Calculated properties

## HgCu2SiS4 in I-42m
DFT-LDA results
remark: without LO-TO splitting
highest-frequency Γ mode without LO–TO splitting: 511 1/cm

## Sn4VTa3 in Amm2
GGA-PBEsol results
formation enthalpy: 0.0 eV per atom

## Al3Pd2Sc3Si in P-62m
HSE results
D(E) averaged from about 0.2 eV below to about 0.2 eV above EF: 0.226 states/eV per atom
Voigt–Reuss–Hill shear modulus: 62.55 GPa
Young's modulus (Voigt–Reuss–Hill average): 157.6 GPa
elastic stiffness constant C11: 199.6 GPa
elastic stiffness constant C12: 66.25 GPa
elastic stiffness constant C13: 75.78 GPa

## In6ZrSc in P4/mmm
r²SCAN results
formation enthalpy: -0.3 eV per atom

## MgCaAsCl in R-3m, pressurized to 6 GPa
DFT-LDA results
calculated minimum direct band gap: 2.674 eV

## SnVZr in I4/mmm
PET-MAD-S 1.6 (machine-learned potential) results
formation enthalpy: -0.3 eV per atom

## ordered Sr0.5Ca1.5Ag3Al in R3m
GGA-PBEsol results
remark: without LO-TO splitting
highest-frequency Γ mode without LO–TO splitting: 240 1/cm

## AgCuHgSnTe4 in I-4, at 4 GPa
HSE12s results
calculated minimum direct band gap: 0.476 eV